Computed values

When the F-H pair (F_i–H_i) in InGaZnO4 (IGZO) in P2/m (with its cations ordered, net spin 1 μB at charge +1 and 0 μB at charge 0) is calculated with HSE06 hybrid DFT (remark: the same atoms are lower as another defect), the ε(0/+) − Ev is 0.58 eV and the Ec − ε(0/+) is 2.44 eV.
When interstitial Ir in 4H-SiC in P63mc (in its lowest form at each charge) is calculated with r2SCAN meta-GGA (remark: not checked against measurements), the ε(0/+) − Ev is 1.40 eV, the pressure coefficient of ε(+1/0) − EV is 1 meV/GPa and the rate of change with pressure of EC − ET for the (+1/0) level is 1 meV/GPa.
When an As-on-N substitution (AsN) in Si2ON2 (disilicon dinitride oxide) in Cmc21 is calculated with r²SCAN with HSE06 band edges (remark: an unsure finite-size correction; the host's gap may be too narrow), the ε(+/2+) − Ev is 0.47 eV and the Ec − ε(+/2+) is 6.15 eV.
When a Te-on-O substitution (TeO) in low quartz (silica) (net spin 2 μB at charge +2 and 1 μB at charge +1, in a metastable form at charge +1) is calculated with HSE06 hybrid DFT, the ε(+/2+) − Ev is 2.38 eV and the Ec − ε(+/2+) is 5.45 eV.
When a Mn-on-Si substitution (MnSi) in zinc-blende SiGe in F-43m (an ordered alloy, in its lowest form at each charge) is calculated with DD-r²SCAN (remark: not checked against measurements), the ε(2-/-) − Ev is 0.72 eV, the pressure coefficient of ε(-1/-2) − EV is 12 meV/GPa and the rate of change with pressure of EC − ET for the (-1/-2) level is -28 meV/GPa.
We ran r2SCAN meta-GGA on a Bi-on-Hf substitution (BiHf) in hafnon (hafnium silicate) (in its lowest form at each charge) (remark: not checked against measurements) and found that its ε(0/+) − Ev is 1.12 eV, its pressure coefficient of ε(+1/0) − EV is 37 meV/GPa and its rate of change with pressure of EC − ET for the (+1/0) level is -12 meV/GPa.
We ran r²SCAN with HSE06 band edges on a Pb-on-Ti substitution (PbTi) in rutile titanium dioxide in P42/mnm (remark: spin-orbit coupling matters here, and is left out; the host's gap is unsure; the carriers probably lie mostly on the host's atoms) and found that its ε(2-/0) − Ev is 2.59 eV and its Ec − ε(2-/0) is 0.79 eV.
When an Au-on-Al substitution (AuAl) in CuAu-ordered AlGaAs2 in P-4m2 (an ordered alloy) is calculated with DD-RSH-CAM (remark: spin-orbit coupling matters here, and is left out; less sure for a partly filled d or f shell), the ε(0/+) − Ev is 0.20 eV, the Ec − ε(0/+) is 1.83 eV, the ε(-/0) − Ev is 0.61 eV, the Ec − ε(-/0) is 1.42 eV, the ε(2-/-) − Ev is 1.03 eV and the Ec − ε(2-/-) is 1.01 eV.